Computed values

At the r²SCAN level, a Zn atom (bonded to 4 O; 3.76 Å from the defect) at interstitial H (charge -1; as H on metal; nearest metals Zn at 1.6 Å, Zn at 1.8 Å, Zn at 2.6 Å, Ga at 2.9 Å and Ga at 3.4 Å) in amorphous In-Ga-Zn-O (In:Ga:Zn = 1:3:6) (remark: such values missed their lab check; a learned potential made the glass; usually not the lowest form at this charge; includes a lasting rearrangement of the glass) shows a C_Q(⁶⁷Zn) of -22.7 MHz and a quadrupolar asymmetry of 0.82.